Calculated properties

silicon, B-Fe pair (B_Si–Fe_i), charge 0, spin 3/2, about C3v symmetry, nucleus: Si with 4 Si at 2.36 to 2.39 Å and 1 Fe at 2.81 Å, 2.81 Å from the atom with the most spin, mean of 3 alike by HSE06 -> net spin on the atom (in its Voronoi cell) -0.017 electrons, net s spin on the atom (in its PAW sphere) 0.002 electrons, net p spin on the atom (in its PAW sphere) -0.010 electrons, net d spin on the atom (in its PAW sphere) 0.002 electrons